With PET-MAD-S 1.6 (machine-learned potential), we obtain for monoclinic Cs5H4F [C2/m] a compression modulus of 11 GPa.
Calculations on monoclinic RbTlI2O6 [Pm] (on the lattice of KRbI2O6) with HSE12s (remark: without LO-TO splitting) yield a highest-frequency Γ mode without LO–TO splitting of 857 cm^-1.
With PET-OMat-S (machine-learned potential), we obtain for Hf2NbAs [P4/mmm] a compression modulus of 129 GPa.
Calculations on RbCaIrH6 [F-43m] with DSH yield a calculated minimum vertical band gap of 6.193 eV.
Calculations on tetragonal TaCr7 [I4/mmm] with AM05 yield a calculated bandgap of 0.00 eV.
Calculations on HfAu6Ga [P4/mmm] with PET-OMat-S (machine-learned potential) (remark: doubtful: it relaxed to a cell whose proportions differ from the given one's by over 8%; without LO-TO splitting) yield a highest-frequency Γ mode without LO–TO splitting of 130 cm^-1.
Calculations on trigonal HfRu4VN6 [P3m1] with PBEsol+DMFT yield a calculated bandgap of 0.00 eV.
With PET-OMat-S (machine-learned potential), we obtain for orthorhombic YCo2P2 [Fmmm] a cell volume per atom of 13.8 Å³/atom.
With HSE06, we obtain for CdHg4Zn3Se8 [R3m] a calculated minimum vertical band gap of 0.555 eV and a hole effective mass mh* harmonically averaged over directions of 0.238 m_0.
Calculations on monoclinic Be3CdTe4 [Cm] with PET-OMAD-S (machine-learned potential) yield a transverse wave speed cT in a polycrystalline solid of 2.238 km s⁻¹ and a θD^el of 254.0 K.
With PBEsol, we obtain for LaAgCdAs2 [P3m1] a hole effective mass mh* harmonically averaged over directions of 0.144 m_0, a shear modulus (VRH average) of 28.23 GPa, a polycrystalline Young's modulus (Hill) of 75.11 GPa, a C11 of 134.9 GPa and a C12 of 47.29 GPa.
With r2SCAN, we obtain for monoclinic Nb10CoRh [C2/m] (+3% biaxial strain in the (100) plane) (remark: without LO-TO splitting) a highest-frequency Γ mode without LO–TO splitting of 243 cm^-1.
With bond-order (force field), we obtain for tetragonal ordered CdSe0.5Te0.5 [I-42d] (at 1 GPa) (remark: without LO-TO splitting) a highest-frequency Γ mode without LO–TO splitting of 229 cm^-1.
With PBEsol, we obtain for monoclinic MgPb2SnSeS3 [Pm] a cell volume per atom of 23.8 Å³/atom.
Calculations on Hf2ZrTaSe2Te6 [P1] with HSE06+D3(BJ) yield a formation enthalpy of -0.95 eV/atom.
With PBEsol+U, we obtain for tetragonal NdScSi [I4/mmm] a net magnetization of 1.30 μB/atom.
Calculations on orthorhombic Sn2CN4 [Aea2] with BLYP yield a cell volume per atom of 20.0 Å³/atom.
Calculations on trigonal LaSc2NC2 [P-3m1] with HSE06 yield a formation enthalpy of -0.37 eV/atom.
With MACE-MPA-0 (machine-learned potential), we obtain for PtRh2Zn [Cmmm] a compression modulus of 216 GPa.
With r2SCAN, we obtain for tetragonal TiNbMoSi [P4mm] (on the lattice of TiNbMoGa) a phonon resistivity ρph perpendicular to c at room temperature of 38.39 μΩ-cm, a c-axis ρe-ph at room temperature of 55.77 μΩ-cm, an electron-phonon mass enhancement parameter λ of 0.609 and a mean free path le of conduction electrons at room temperature of 3.108 nm.
Calculations on orthorhombic CaZn3SeTeS2 [Pmm2] with HSE06 yield a formation enthalpy of -1.07 eV/atom.
Calculations on Fr2Li3Cl5 [C2/m] with HSE06 yield a calculated minimum vertical band gap of 6.053 eV.
With LC-ωPBE, we obtain for monoclinic Cd2Hg2ZnSe5 [Cm] (+1.5% biaxial strain in the (001) plane) a calculated bandgap of 5.30 eV.
With PET-OMat-S (machine-learned potential), we obtain for rhombohedral La2AlGaO6 [R-3] a cell volume per atom of 11.7 Å³/atom.